Calculated properties

crystal  case  method  remark  change in the cell's dipole moment on adsorption (positive if its positive end points outward) [e Å]  vibrational zero-point term in the adsorption energy [eV]  ΔS_ads (harmonic, 250 °C, 1 bar) [J/(mol K)]
OH-terminated amorphous HfO2 (6.7 OH nm⁻²)  H2O adsorbed on a full inhibitor layer of 2,2,6,6-tetramethyl-3,5-heptanedione (enol) (bound by Hthd + OH* → C11H19O2* + H2O; 1.7 per nm²), 1.19 nm² cell  r2SCAN+rVV10  one patch of a glass that a learned potential made  -0.07  0.12  -160